Simulation summary

NbN in Fm-3m, uniaxial strain ε_zz, z ⊥ (111), ε_xx = ε_yy = ε_xy = 0
functional: RPBE
remark: not checked against measurements; in r2SCAN the structure is unstable, or nearly so, even before it's strained; another distortion may set in much earlier; earlier instabilities weren't tested
ideal strength in uniaxial strain (first peak of the true stress): 75.2 GPa
engineering tensile strain at the peak stress: 51 %

GeTe in R3m, polar rhombohedral structure, in uniaxial strain normal to (11-20), lateral lattice held
functional: HSE06 on r2SCAN geometries
remark: not checked against measurements; in r2SCAN an instability sets in before the peak
ideal strength in uniaxial strain (estimated at r2SCAN's peak strain): 9.30 GPa